When the gas-phase reaction TaI5 + HF → TaFI4 + HI is calculated with r²SCAN-D4//PBE0-D3(BJ), the reaction enthalpy at 298 K is -49.5 kJ/mol.
When the gas-phase reaction In(NEt2)3 + HF → InF(NEt2)2 + HNEt2 is calculated with r²SCAN-D4//PBE0-D3(BJ) (remark: not checked against measurements), the reaction enthalpy at 298 K is -77.3 kJ/mol.
We ran CCSD(T)//ωB97X-D3(BJ) on the ligand-exchange pathway from HfF$_{4}$ + Al(CH$_{3}$)$_{3}$ to Hf(CH$_{3}$)F$_{3}$ + Al(CH$_{3}$)$_{2}$F in the gas phase (remark: not checked against measurements) and found that its reaction enthalpy at 298 K is 8.8 kJ/mol.
When the gas-phase reaction Al(CH3CH(CH2)CH3)2(CH2CHCH2) → Al(CH3CH(CH2)CH3)(CH2CHCH2)(CH3) + CH3CHCH2 is calculated with CCSD(T)//PBE0-D3(BJ) (remark: not checked against measurements), the reaction enthalpy at 298 K is 73.9 kJ/mol.
We ran CCSD(T)//PBE0-D3(BJ) on the gas-phase reaction RuF6 + H2 → RuHF5 + HF (remark: not checked against measurements; a species has a lower, rearranged form) and found that its reaction enthalpy at 298 K is -70.3 kJ/mol.
When the gas-phase reaction SiF3(OMe) → SiHF3 + HCHO is calculated with ωB97M(2)//PBE0-D3(BJ) (remark: not checked against measurements), the reaction enthalpy at 298 K is 195.2 kJ/mol.
We ran PBE0-D3(BJ)//ωB97X-D3(BJ) on the gas-phase formation of GeCl$_{3}$OCHO and HCl from GeCl$_{4}$ and HCOOH by protonolysis and found that its reaction enthalpy at 298 K is 38.6 kJ/mol.
When the gas-phase reaction Si(CH3)3(N(CH3)2) + SiF(OH)(OSiH3)2 → Si(CH3)3(OSiF(OSiH3)2) + HN(CH3)2 (second reactant: a molecular model of a silanol beside a fluoride; surface modeled: silica) is calculated with r²SCAN-D4//ωB97X-D3(BJ) (remark: not checked against measurements), the reaction enthalpy at 298 K is -76.7 kJ/mol.
We ran ωB97M-V//ωB97X-D3(BJ) on the gas-phase reaction MoOF4 + Si(CH3)(OSiH3)3 → Mo(OSi(OSiH3)3)(CH3)F4 (second reactant: a molecular model of a methyl; surface modeled: a low-k organosilicate) (remark: not checked against measurements) and found that its reaction enthalpy at 298 K is 15.6 kJ/mol, its Gibbs energy of reaction at 100 °C and 1 bar is 85.5 kJ/mol, its Gibbs energy of reaction at 200 °C and 1 bar is 104.6 kJ/mol, its Gibbs energy of reaction at 300 °C and 1 bar is 123.5 kJ/mol and its Gibbs energy of reaction at 400 °C and 1 bar is 142.3 kJ/mol.
We ran r²SCAN-D4//PBE0-D3(BJ) on the gas-phase reaction NiBr2 + H2 → NiHBr + HBr (remark: not checked against measurements; the program warned about an electronic state) and found that its reaction enthalpy at 298 K is 162.4 kJ/mol.
When the gas-phase reaction CH2CHCHCHCCH → CH2CHCHCCCH + H is calculated with r²SCAN-D4//PBE0-D3(BJ) (remark: not checked against measurements), the reaction enthalpy at 298 K is 385.8 kJ/mol.
When the gas-phase formation of Ir(CH$_{3}$O)(CO)$_{3}$ and HCl from IrCl(CO)$_{3}$ and CH$_{3}$OH by protonolysis is calculated with ωB97M-V//ωB97X-D3(BJ) (remark: this method missed its lab check on transition metals' reaction enthalpies), the reaction enthalpy at 298 K is 92.6 kJ/mol, the Gibbs energy of reaction at 100 °C and 1 bar is 97.8 kJ/mol, the Gibbs energy of reaction at 200 °C and 1 bar is 99.3 kJ/mol, the Gibbs energy of reaction at 300 °C and 1 bar is 100.6 kJ/mol and the Gibbs energy of reaction at 400 °C and 1 bar is 101.9 kJ/mol.